La2Zn (Pnma)
functional: r²SCAN
La-5d N(EF) per eV per La atom: 0.74
La-4f N(EF) per eV per La atom: 0.090
Zn-3d N(EF) per eV per Zn atom: 0.013